First-principles data

According to one-shot HSE06 on r2SCAN+rVV10 orbitals and geometries, a free-standing (111) slab of monoclinic (P21/c) Hf0.5Zr0.5O2 with 5 cation layers (Hf and Zr in alternate planes, at +3% biaxial strain, bare) (remark: not checked against measurements; the k-mesh can miss a band edge) has an E_vac − E_CBM(bulk) averaged over both faces of 2.50 eV.

At the HSE06 on r2SCAN+rVV10 geometries level, a substrate-free ZrO2 film with a thickness of 6 cation layers, cut parallel to the (010) plane of the polar Pca21 crystal (polar axis c, with 2 × (O added as a peroxide) on each face per 27 Å² cell) (remark: not checked against measurements; the k-mesh can miss a band edge) shows an E_vac − E_CBM(bulk) averaged over both faces of 4.73 eV.